zinc-blende gallium(III) arsenide (F$\bar{4}$3m), against: water by G₀W₀@r²SCAN -> calculated G₀W₀ gap 1.44 eV [measured: band gap = 1.43 eV (bulk)]
HoTcAl (Imma) by DFT (r2SCAN) -> calculated density 8.68 g/cm^3, energy relative to competing phases -3 meV per atom, total DOS at the Fermi energy 0.63 per eV per atom
monoclinic Al$_{5}$As$_{3}$Se$_{3}$ (Cm) by DFT (r2SCAN) -> calculated density 3.78 g/cm^3, energy relative to competing phases 24 meV per atom, E$_{coh}$ 3.88 eV per atom
orthorhombic NiHfSi(210) surface (Pnma), without spin polarization by DFT (r2SCAN) -> γ$_{surf}$ 2.18 J m-2
monoclinic PaBa$_{2}$P$_{3}$ (C2/m) by DFT (r2SCAN) -> calculated E$_{gap}$ 0.88 eV
Na2CuF4 (P21/c) by HSE06 (on a learned potential's structures, which DFT didn't relax again where its forces were small, with any size correction from that potential's own relaxations, and in HSE06's lattice) -> HSE06 migration energy for vacancy-mediated F diffusion along the most favorable pathway 0.368 eV
hexagonal IrNiZr(11$\bar{2}$0) surface (P6$_{3}$/mmc), without spin polarization by DFT (r2SCAN) -> γ$_{surf}$ 2.17 J m-2
monoclinic Cd$_{2}$Ca$_{2}$P$_{3}$ (C2/m) by an optimally tuned hybrid (PBE-based) -> tuned short-range Hartree–Fock exchange fraction 20.0 %, mean-square spread of the Wannier orbital chosen for optimal tuning 3.58 Å²
monoclinic Ga$_{2}$Cd$_{2}$Se$_{5}$(10$\bar{1}$) surface (P2$_{1}$) by r²SCAN+rVV10 -> γ$_{surf}$ 0.50 J m-2
ZnBeO2 (I-42d) by r²SCAN+rVV10 -> electron effective mass for density of states calculations 0.38 m₀, density of states effective mass of holes m$_{dh}$ 2.11 m₀, minimum CB to CB+1 separation ΔE$_{min}$ around the CBM 2.86 eV, minimum directional electron effective mass 0.38 m₀, m*$_{e}$ along the heaviest axis 0.40 m₀, abs(E$_{c}$↑ − E$_{c}$↓) 0.00 eV
monoclinic AgCa$_{2}$SbO$_{6}$ (P2$_{1}$/m) by hybrid DFT (HSE06) -> calculated min. direct gap 1.81 eV
triclinic NbTa$_{12}$Bi$_{3}$O$_{36}$ (P1) by DFT (r2SCAN) (remark: the magnetic order is undecided) -> magnetic moment per atom 0.04 μB per atom
CdAlAsSe (R3m) by G₀W₀@r²SCAN -> calculated G₀W₀ gap 2.33 eV
orthorhombic NbSrO$_{3}$ (Pnma) by DFT (r2SCAN) -> Wulff shape elongation 1, Wulff shape flatness 1.04, percentage area of the main crystallographic form in the equilibrium habit 16 %, average surface energy γ$_{avg}$ of the Wulff particle 1.415 J m-2, formation energy of a 5 nm nanoparticle -2.951 eV per atom, sphericity (Wulff construction) 0.96
tetragonal Pt$_{8}$Zr(411) surface (I4/mmm) by DFT (r2SCAN) -> work function 5.16 eV
trigonal GaMoGe(0001) surface (P3$_{2}$12) by DFT (r2SCAN) -> γ$_{surf}$ 1.96 J m-2
CO2 (P42/mnm) by DD-RSH-CAM -> calculated E$_{gap}$ 12.23 eV
hexagonal RhMnAs(10$\bar{1}$1) surface (P$\bar{6}$2m) by DFT (r2SCAN) -> γ$_{surf}$ 1.17 J m-2
BaAu2S2 (I41/amd) by r²SCAN+rVV10 -> magnetic moment per atom 0.00 μB per atom
orthorhombic As$_{2}$Se$_{2}$S (Pnma) by the study of doping limits (r²SCAN+rVV10, against HSE06's band edges) -> E$_{C}$ − E$_{F}$ at the n-type doping limit 0.26 eV
Li15Pb4 (I-43d), (321) surface by DFT (r2SCAN) -> γ$_{surf}$ 0.61 J m-2
bcc molybdenum, dilute Cu dopant by DFT (r2SCAN) -> ΔH$_{sol}$(Cu) 1.12 eV, ΔH$_{sol}$(Cu) at saturation 1.12 eV, volume change per Cu solute atom -3.2 Å^3, heat of solution at saturation minus that from the element 0.00 eV
tetragonal silver gallium telluride (AgGaTe$_{2}$) (I$\bar{4}$2d), (110) face by DD-RSH-CAM, as a correction to r²SCAN+rVV10 -> EA (DD-RSH-CAM) 3.98 eV, ionisation energy of the most stable surface (DD-RSH-CAM) 5.51 eV
tetragonal AlGa$_{15}$Zn$_{8}$Ge$_{8}$N$_{32}$ (I$\bar{4}$) by r²SCANh -> calculated E$_{gap}$ 2.97 eV
monoclinic Mo$_{2}$ScO$_{6}$ (P2$_{1}$/c) by r²SCAN+rVV10 -> compression modulus 232 GPa
Y11Al20VO48 (F222) by DFT (r2SCAN) -> calculated E$_{gap}$ 2.07 eV
HfTaN3 (Pnma) by DFT (r2SCAN) -> E$_{form}$ -1.49 eV per atom
rhombohedral CaNa$_{2}$Si$_{4}$ (R$\bar{3}$m) by r²SCAN+rVV10 -> calculated density 1.95 g/cm^3, energy relative to competing phases 42 meV per atom, E$_{coh}$ 3.58 eV per atom, total DOS at the Fermi energy 0.12 per eV per atom
tetragonal Ni$_{4}$W(101) surface (I4/m), without spin polarization by DFT (r2SCAN) -> work function 4.74 eV
Mg2ZnAs2 (P3m1) by hybrid DFT (HSE06) -> calculated min. direct gap 1.43 eV, calculated band gap with SOC 1.06 eV
monoclinic WMg$_{3}$O$_{6}$ (P2$_{1}$/c) by hybrid DFT (HSE06) -> mean atomic volume 10.2 A^3/atom
yttrium hafnate pyrochlore, neutral vacant Hf site, hafnium-rich environment by DFT (r2SCAN) -> energy of formation 14.99 eV